DFT results

Crystal & Symmetry & Case & Functional & Remark & Result \\
\hline
monoclinic VTiCrSe4 & #8 & at 600 K & DFT-r2SCAN & - & upper cut-off frequency enclosing 50% of the integrated spectral thermal conductivity κ(ω) 62 cm-1; upper cut-off frequency enclosing 90% of the integrated spectral thermal conductivity κ(ω) 132 cm-1 \\
trigonal AuMgLaP2 & #156 & - & HSE06+SOC & - & Seebeck coefficient S_a of the undoped material at 600 K 146 μV K⁻¹; Seebeck coefficient S_a of the undoped material at 900 K 104 μV K⁻¹; Seebeck coefficient along c at zero doping and T = 600 K -249 μV K⁻¹; Seebeck coefficient along c at zero doping and T = 900 K -134 μV K⁻¹ \\
monoclinic CrPTeS3 & #12 & at 600 K & r2SCAN+rVV10 & - & median phonon group velocity (heat-carrying modes, κ_max direction) 2.3 km s⁻¹; τ_median of heat carriers along the axis of largest κ 14 ps \\
trigonal silver indium molybdate & #164 & - & DFT-r2SCAN & has imaginary modes & high-frequency dielectric constant 3.49; index of refraction (n) 1.87; n_max − n_min 0.128; below-bandgap Fresnel reflectance 0.092; electronic part of the polarisability (α_el) 20.8 Å³ per formula unit; highest polar LO phonon frequency 984 cm-1 \\